Task: estimate the r2SCAN+D3(BJ)-ATM result for La6BiAsO12 [R-3].
Answer: effective mass of electrons 1.82 m₀

Q: What does r2SCAN+D4 give for ordered BaTe0.25Se0.75 [R-3m]?
A: The effective mass of electrons is 0.41 m₀.

Task: estimate the r2SCAN meta-GGA result for Rb2NbO3F [I4mm] (remark: doubtful).
Answer: effective mass of electrons 0.46 m₀

Task: estimate the HSE06 hybrid DFT result for ordered GeS1.5Se0.5 [Pm] (remark: doubtful).
Answer: effective mass of electrons 0.42 m₀